{"compound": "[Ti(SO4)(H2O)5]²⁺ in aqueous solution", "system": "pentagonal bipyramidal, singlet, ligand bound by 2 sulfuryl O; ligand, in any protonation state: sulfate", "method": "B3LYP-D4/C-PCM with no outer waters", "shortest bond length from Ti to the ligand's sulfuryl O [Å]": 1.967, "longest bond length from Ti to the ligand's sulfuryl O [Å]": 1.983, "shortest Ti–O(aqua) bond length [angstrom]": 2.014, "longest Ti–OH2 bond length [angstrom]": 2.131}